First-principles data

Q: What does PBEsol on r2SCAN+rVV10 geometries give for a freestanding HfO2 membrane with (111) faces and 2 cation layers, derived from the centrosymmetric Pbcn polymorph (4.9 x 5.7 x 5.2 Å reference cell for hkl, uncovered surfaces) (remark: not checked against measurements; it may have no barrier to the lower form; only metastable)?
A: The surface energy (mean of both faces) is 1.35 J/m², the energy relative to the bulk monoclinic (P21/c) phase is 1143.3 meV per cation and the magnitude of the difference between its faces' vacuum levels is 0.00 eV.

Q: What does HSE06 on r2SCAN+rVV10 geometries give for a substrate-free Hf0.5Zr0.5O2 film 8 cation layers thick, cut parallel to the (-101) plane of the monoclinic P21/c crystal (alternating Hf and Zr planes, 1 NH3 adsorbed per 35 Å² cell on each surface) (remark: not checked against measurements)?
A: The surface energy (mean of both faces, relative to the crystal and free NH3 at 0 K) is 0.92 J/m², the energy relative to the bulk monoclinic (P21/c) phase and free NH3 at 0 K is 252.3 meV per cation and the energy change from the bare film (per NH3 taken up, negative if favorable) is -1.067 eV.